volume diffusion of carbon in copper / PBEsol (remark: the same calculation in r2SCAN missed its lab check) / Q = E<sub>f</sub> + E<sub>m</sub> (E<sub>f</sub> = 0 if no defect must form): 1.20 eV